DFT results

| formula | symmetry | method | result |
|---|---|---|---|
| C18H15N3O4 | P-1 | r2SCAN+rVV10 | m*_DOS (electrons) 8.7 m_0; effective density of states for electrons at T = 300 K 6.4e+20 cm^-3; ΔE to next CB 0.03 eV; hole effective mass 6.8 m_0; density of states effective mass of holes 6.7 m_0; valence-band effective DOS at 300 K 4.4e+20 cm^-3 |
| Hg3PbF8 | Pm-3m | r²SCAN | m*_DOS (electrons) 2.3 m_0; effective density of states for electrons at T = 300 K 8.9e+19 cm^-3; ΔE to next CB 2.03 eV; hole effective mass 2.8 m_0; density of states effective mass of holes 2.6 m_0; valence-band effective DOS at 300 K 1.1e+20 cm^-3 |
| GaInFr2I6 | Fm-3m | r2SCAN+rVV10 | m*_DOS (electrons) 0.49 m_0; effective density of states for electrons at T = 300 K 8.7e+18 cm^-3; ΔE to next CB 3.95 eV; hole effective mass 0.42 m_0; density of states effective mass of holes 3.3 m_0; valence-band effective DOS at 300 K 1.5e+20 cm^-3 |
| Mn(VO)2(PO4)2·4H2O | I4/m | r2SCAN+U | m*_DOS (electrons) 15 m_0; effective density of states for electrons at T = 300 K 1.5e+21 cm^-3; ΔE to next CB (same spin) 0.00 eV; hole effective mass 40 m_0; density of states effective mass of holes 17 m_0; valence-band effective DOS at 300 K 1.8e+21 cm^-3 |
| Pt3Sr2O8 | R-3m | r²SCAN | m*_DOS (electrons) 7.8 m_0; effective density of states for electrons at T = 300 K 5.5e+20 cm^-3; ΔE to next CB 0.46 eV; hole effective mass 2.2 m_0; density of states effective mass of holes 2.2 m_0; valence-band effective DOS at 300 K 8.3e+19 cm^-3 |
| Fe7O4(PO4)4 | P-1 | r2SCAN+U | m*_DOS (electrons) 5.4 m_0; effective density of states for electrons at T = 300 K 3.1e+20 cm^-3; ΔE to next CB (same spin) 0.31 eV; ΔE from CBM to opposite-spin CBM 0.42 eV; hole effective mass 9.1 m_0; density of states effective mass of holes 9.0 m_0 |
| SiO2 | C2221 | r²SCAN | m*_DOS (electrons) 0.55 m_0; effective density of states for electrons at T = 300 K 1e+19 cm^-3; ΔE to next CB 2.04 eV; hole effective mass 2.8 m_0; density of states effective mass of holes 6.4 m_0; valence-band effective DOS at 300 K 4e+20 cm^-3 |
| Sr3Al2Se6O18 | R-3c | r²SCAN | m*_DOS (electrons) 1.6 m_0; effective density of states for electrons at T = 300 K 5.2e+19 cm^-3; ΔE to next CB 0.01 eV; hole effective mass 12 m_0; density of states effective mass of holes 14 m_0; valence-band effective DOS at 300 K 1.3e+21 cm^-3 |